compound & space group & system & method & remark & result \\
\hline
TiTaCu2 & Fm-3m, #225 & - & PBEsol & - & mean density of states in a window of roughly ±0.2 eV centred on EF 1.204 states/eV per atom; average band velocity magnitude at EF 1.942 10⁵ m/s \\
ZnGeNAs & P3m1 & at 2.5 GPa & PBE+D3 & - & mean density of states in a window of roughly ±0.2 eV centred on EF 0.504 states/eV per atom \\
Sc2SeTe2 & P-6m2, #187 & (0001)-plane biaxial strain: +2% & PBE & doubtful & mean density of states in a window of roughly ±0.2 eV centred on EF 0.057 states/eV per atom \\
α-Sc & - & under 4.5 GPa & r²SCAN & - & mean density of states in a window of roughly ±0.2 eV centred on EF 1.777 states/eV per atom; average band velocity magnitude at EF 2.602 10⁵ m/s \\
Co4AgCu3 & I4/mmm, #139 & +2.4% strain along [001], no Poisson relaxation & LDA & - & mean density of states in a window of roughly ±0.2 eV centred on EF 1.052 states/eV per atom; spin polarization ratio near the Fermi energy -72.71 %; maximum spin magnetic moment on a single atom 1.776 μB \\
NbMoTe4 & P-6m2 & - & rVV10 & - & mean density of states in a window of roughly ±0.2 eV centred on EF 0.550 states/eV per atom \\
TiNbSi2 & Immm, #71 & - & optB86b-vdW & - & mean density of states in a window of roughly ±0.2 eV centred on EF 0.481 states/eV per atom; average band velocity magnitude at EF 5.448 10⁵ m/s \\
Ag2Nb2O3Se3 & R3, #146 & under 16 GPa & PBEsol & doubtful & mean density of states in a window of roughly ±0.2 eV centred on EF 0.281 states/eV per atom \\
PdTaNbSe6 & - & 2D sheet & LDA & - & mean density of states in a window of roughly ±0.2 eV centred on EF 0.193 states/eV per atom \\
SrCa & Pm-3m, #221 & - & PBEsol & - & mean density of states in a window of roughly ±0.2 eV centred on EF 1.488 states/eV per atom; average band velocity magnitude at EF 2.474 10⁵ m/s; modulus of rigidity (Hill average) 6.08 GPa; VRH-averaged elastic modulus E 15.99 GPa; relative energy vs. the Pmma polymorph 7.80 meV atom⁻¹; Poisson's ratio νH in the Hill approximation 0.315 \\
EuZnSn & Immm, #71 & using the EuZnGe cell parameters & PBEsol & - & mean density of states in a window of roughly ±0.2 eV centred on EF 1.685 states/eV per atom; spin polarization ratio near the Fermi energy 83.23 %; maximum spin magnetic moment on a single atom 6.507 μB \\
WMoN2 & P-3m1 & -1% biaxial strain in the (0001) plane & PBEsol & - & mean density of states in a window of roughly ±0.2 eV centred on EF 0.431 states/eV per atom; average band velocity magnitude at EF 7.524 10⁵ m/s; E_strained − E_unstrained 4.612 meV atom⁻¹; average in-plane normal stress (+ tensile, − compressive) -7.438 GPa \\